DFT results

| Crystal | Space group | Method | Incompressibility [GPa] |
|---|---|---|---|
| GdLaON | P2/m | SevenNet-l3i5 (machine-learned potential) | 153 |
| Zn₂Ti | P6̄2m | SevenNet-0 (machine-learned potential) | 105 |
| TlNi₆Ta | P4/mmm | MACE-MPA-0 (machine-learned potential) | 170 |
| Ga₄As₃Bi | P4̄3m | PET-OMAD-S (machine-learned potential) | 55 |
| InPd₄Lu | F4̄3m | DFT-HSE06 | 132 |
| Sc3HfSn2N2 | P3m1 | MACE-MPA-0 (machine-learned potential) | 117 |
| Cu₃V | Fm3̄m | DFT-HSE06 | 159 |
| Cu₆MoTi₂ | P6/mmm | DFT-PBEsol | 175 |
| LiKSe | P4/nmm | DFT (LDA) | 32 |
| Tl₂YLaTeS₃ | Pm | DFT-PBEsol | 32 |
| Al₄N₃P | Cm | PET-MAD-S 1.6+D3(BJ) (machine-learned potential) | 160 |
| ZnTiSc₂ | P4/mmm | DFT-PBEsol | 80 |
| W₅Nb₃ | C2 | SevenNet-l3i5 (machine-learned potential) | 253 |
| La2YFeRu2Si6 | C2 | DFT-PBEsol | 130 |
| Fe7Al2 | P-3m1 | MACE-MPA-0 (machine-learned potential) | 173 |
| HfTiN | P3m1 | PET-OMat-S (machine-learned potential) | 161 |
| InAg₃Ba₂ | Cm | PET-OMat-S (machine-learned potential) | 29 |
| Ag₂LaAl | R3̄m | DFT-r2SCAN | 66 |
| CdZn3S2Se2 | P3m1 | DFT-PBEsol | 66 |
| Pd2AuIn | P4/mmm | DFT-r2SCAN | 155 |
| TlBaS₆I | P6̄m2 | DFT-PBEsol | 21 |
| Bi₂Pb₃Se₆ | R3̄m | rev-vdW-DF2 | 41 |
| TaHfSi₂C₄ | P3m1 | DFT-PBEsol | 193 |
| RuCa₂ | Fm3̄m | DFT (LDA) | 47 |